According to GGA-PBEsol, a substitutional K impurity at the Ca site in K2NiF4-type Ca2O4Si (1 out of 10) (remark: doubtful: the moment doesn't fit the electron count, so bands are partly filled on this k-mesh) has a total spin magnetic moment of the cell of 0.703 Bohr magnetons and a largest local magnetic moment (spin contribution) of 0.051 Bohr magnetons. At the LDA level, Ge substituting for Al in InAlS2 (Ima2) (1 in 8) (remark: doubtful: the moment doesn't fit the electron count, so bands are partly filled on this k-mesh) shows a total spin magnetic moment of the cell of 0.755 Bohr magnetons and a largest local magnetic moment (spin contribution) of 0.152 Bohr magnetons. According to LDA+U, Ni substituting for Zn (site 4 of 4) in Cd3Zn4O7 (Cm) (1 in 8) has a total spin magnetic moment of the cell of 2.056 Bohr magnetons and a largest local magnetic moment (spin contribution) of 1.707 Bohr magnetons. At the Hartree-Fock level, Cr substituting for Cd in stannite Cu2CdGeSe4 (I-42m) (1 in 4) shows a total spin magnetic moment of the cell of 4 Bohr magnetons and a largest local magnetic moment (spin contribution) of 3.759 Bohr magnetons. According to r²SCAN+rVV10, Bi substituting for Te in a sheet of WSTe (1 in 12) has a total spin magnetic moment of the cell of 1 Bohr magnetons and a largest local magnetic moment (spin contribution) of 0.179 Bohr magnetons. At the r²SCAN+D3(BJ)-ATM level, Sb substituting for Hg in HgRhF6 (R-3) (1 in 4) shows a total spin magnetic moment of the cell of 3 Bohr magnetons and a largest local magnetic moment (spin contribution) of 0.615 Bohr magnetons. At the GGA-PBEsol level, a neutral Ag vacancy in Rb2AgCrCl6 (Fm-3m) (40-atom cell) shows a total spin magnetic moment of the cell of 11 Bohr magnetons and a largest local magnetic moment (spin contribution) of 2.652 Bohr magnetons. At the GGA-PBEsol level, a substitutional Cd impurity at the In site in Cl5Cs2In (#107) (1 out of 4) shows a total spin magnetic moment of the cell of 0.999 Bohr magnetons and a largest local magnetic moment (spin contribution) of 0.145 Bohr magnetons. According to vdW-DF, a neutral Sn vacancy in Ca6Sn2O (Fm-3m) (36-atom cell) (remark: doubtful: a missing or small moment may come from starting with too little spin, or none) has a total spin magnetic moment of the cell of 0.000 Bohr magnetons and a largest local magnetic moment (spin contribution) of 0.000 Bohr magnetons. According to r²SCAN, Bi substituting for Se in FrScSe2 (P63/mmc) (1 in 16) (remark: doubtful: the moment doesn't fit the electron count, so bands are partly filled on this k-mesh) has a total spin magnetic moment of the cell of 0.778 Bohr magnetons and a largest local magnetic moment (spin contribution) of 0.292 Bohr magnetons. According to r²SCAN, a neutral Pd-on-Fe antisite in AuFe2Pd6 (#69) (supercell of 27 atoms) (remark: doubtful) has a total spin magnetic moment of the cell of 23.14 Bohr magnetons. At the LDA level, a neutral Ba vacancy (site 2 of 2) in Ba3Hf2O9Zr (#164) (supercell of 45 atoms) (remark: doubtful: the moment doesn't fit the electron count, so bands are partly filled on this k-mesh) shows a total spin magnetic moment of the cell of 1.847 Bohr magnetons and a largest local magnetic moment (spin contribution) of 0.080 Bohr magnetons. At the r²SCAN+D3(BJ) level, a substitutional S impurity at the Br site (site 2 of 2) in Br4Cs5H (#69) (1 out of 12) (remark: doubtful: the cell isn't fully relaxed) shows a total spin magnetic moment of the cell of 1 Bohr magnetons and a largest local magnetic moment (spin contribution) of 0.789 Bohr magnetons. According to LDA, Sb substituting for W in WMo2VTe8 (P-6m2) (1 in 4) (remark: doubtful: the moment doesn't fit the electron count, so bands are partly filled on this k-mesh) has a total spin magnetic moment of the cell of 3.118 Bohr magnetons and a largest local magnetic moment (spin contribution) of 0.765 Bohr magnetons. At the GGA-PBEsol level, a substitutional P impurity at the Se site (next to 3 Mg and 1 Zn) in ordered Mg0.25Cd0.5Zn0.25Se (#156) (1 out of 16) (remark: doubtful: the moment doesn't fit the electron count, so bands are partly filled on this k-mesh) shows a total spin magnetic moment of the cell of 0.679 Bohr magnetons and a largest local magnetic moment (spin contribution) of 0.165 Bohr magnetons. According to DSH, a neutral Mg vacancy in ordered Mg0.25Cd0.5Zn0.25Te (#25) (supercell of 32 atoms) (remark: doubtful) has a total spin magnetic moment of the cell of 0.250 Bohr magnetons and a largest local magnetic moment (spin contribution) of 0.038 Bohr magnetons.